gaseous NbCl5(py), name: pentachloro(pyridine)niobium | ωB97M-V//ωB97X-D3(BJ) (remark: not checked against measurements) | vertical ionization energy: 10.29 eV | adiabatic IP: 9.40 eV | vertical EA: 2.63 eV | adiabatic EA: 3.07 eV | E(neutral) − E(anion) at the anion's equilibrium geometry: 3.30 eV
gaseous La(iPr-fmd)3, name: tris(N,N'-diisopropylformamidinato)lanthanum | r²SCAN-D4//ωB97X-D3(BJ) (remark: not checked against measurements) | vertical ionization energy: 6.48 eV | adiabatic IP: 6.53 eV
gaseous TeMe(NEt2), name: (diethylamido)(methyl)tellurium | CCSD(T)//ωB97X-D3(BJ) (remark: not checked against measurements) | vertical ionization energy: 7.73 eV | AEA (anion consists of loosely bound fragments): 0.35 eV | VDE of the anion (dissociated into weakly bound fragments): 2.08 eV
gaseous Co(C2Me2)(CO)2(NO), name: (2-butyne)dicarbonyl(nitrosyl)cobalt | PBE0-D3(BJ)//ωB97X-D3(BJ) (remark: not checked against measurements) | vertical ionization energy: 7.36 eV | adiabatic IP: 6.82 eV | adiabatic EA: 0.95 eV
gaseous MnCp(CO)2(PH3), name: dicarbonyl(cyclopentadienyl)(phosphine)manganese | r²SCAN-D4//ωB97X-D3(BJ) (remark: not checked against measurements; the double hybrid and the other functionals disagree) | vertical ionization energy: 7.28 eV | adiabatic IP: 7.06 eV